Computed values

We ran DFT (LDA) on polar orthorhombic Hf0.5Zr0.5O2 (space group 29) with cation-site Er at 6.25% and compensating O vacancies on 1.56% of the O sublattice ((001) film, biaxial strain ε = 0%, one Hf15Zr15Er2O63 quasirandom cell, lowest-lying unconstrained +P to −P path found, 32 f.u.) (remark: not checked against measurements; the path passes a structure below both polar states) and found that its switching barrier Eb is 33.7 meV per formula unit.

When Ti-alloyed polar Pca2₁ ZrO2 with Ti on 12.5% of cation sites (ε = -2% (biaxial), (111) film, Zr28Ti4O64 SQS supercell, uniform P reversal along the tetragonal-mediated path) is calculated with DFT (LDA) (remark: not checked against measurements; the tetragonal structure is distorted), the switching barrier Eb is 35.6 meV per formula unit, the ΔE between final and initial polarization states, E_final − E_initial, with dopants kept on their original sites is -2.3 meV per formula unit and the ferroelectric polarization Ps along c, half of the total reversal 2P_s is 62.3 μC/cm².